## WPt₂Co [Cmcm, #63]
SOGGA11 results
computed band gap: 0.00 eV

## SnGeSi2C2 [Pmm2], 2 + 2 superlattice
DFT-HSE06 results
computed band gap: 0.00 eV

## Li₂TaNbFe₂Sn₂ [P4̄m2, #115], 1 + 1 superlattice
DD-r2SCANH results
computed band gap: 1.05 eV

## VSe₂H, sheet, two layers, turned 180°, Se over Se
PBEsol+DMFT results
computed band gap: 1.28 eV

## Ba₂CuO₃ [Immm, #71]
OFR2 results
computed band gap: 0.00 eV

## CoAuCuIn [P4₂/mmc, #131]
DFT-HSE06 results
remark: not the ground state; doubtful
computed band gap: 0.00 eV

## CsCl-type RhAl
DFT-HSE06 results
computed band gap: 0.00 eV

## Ba₄Sr₆PdPt [Pmmn, #59], 2 + 2 superlattice
DFT-PBEsol results
computed band gap: 0.00 eV

## CaIrPtSiGe [Pmm2], 1 + 1 superlattice
DFT-r2SCAN results
computed band gap: 0.00 eV

## ordered Mg₀.₇₅Zn₀.₂₅Se [P4̄3m, #215]
evGW@r2SCAN results
computed band gap: 4.16 eV

## EuLiTeF [P4/nmm, #129]
DFT-PBEsol results
remark: doubtful
computed band gap: 0.32 eV

## Pt₃PdCoNiSi₃Ge₃ [P1, #1], 2 + 2 superlattice
DFT-HSE06 results
computed band gap: 0.00 eV

## CoPdB₂ [Pmc2₁, #26], 1 + 1 superlattice
PBEsol+DMFT results
computed band gap: 0.00 eV

## CuRuAl₂ [P4/mmm, #123], 3 + 3 superlattice
DFT (LDA) results
computed band gap: 0.00 eV

## CaAg₂ [P6/mmm, #191]
MS2 results
computed band gap: 0.00 eV

## Ni₃GeTe₂, sheet, two layers, parallel, Te over Te
HSE06+D3(BJ) results
computed band gap: 0.00 eV

## alpha-PbO
DFT (LDA) results
computed band gap: 1.21 eV
observed: band gap = 1.9 eV (litharge (α, tetragonal))

## YLuBi₂O₈ [P1̄, #2], 2 + 2 superlattice
DFT-PBEsol results
computed band gap: 0.60 eV

## CVMo [P3m1, #156], 3 + 3 superlattice
DFT-PBEsol results
computed band gap: 0.00 eV
observed: CVMo (hexagonal): band gap = 0 eV (a metal, no gap)

## HfAuGeSi [P4/nmm]
MN15-L results
computed band gap: 0.00 eV

## β-cristobalite-type GeO₂ [I4̄2d, #122]
r2SCANh results
computed band gap: 5.51 eV
observed: GeO2 (rutile, P42/mnm): band gap = 4.6 eV

## Cs₂CeI₅Br [Cm, #8]
DFT-r2SCAN results
computed band gap: 0.90 eV

## Pb2CdHgS3Se [R3m], 1 + 1 superlattice
optB88-vdW results
computed band gap: 0.48 eV

## GeSb₂Se₄, sheet, two layers, parallel, Se over Se
DFT-HSE06 results
computed band gap: 0.00 eV